{"formula": "TiBaLi2O4", "sg": "I-42m, tetragonal", "case": "neutral V_O center, 32-atom supercell, elemental reference states", "xc": "HSE06", "remark": "doubtful: it includes the strain energy of another functional's geometry", "formation energy [eV]": 6.09}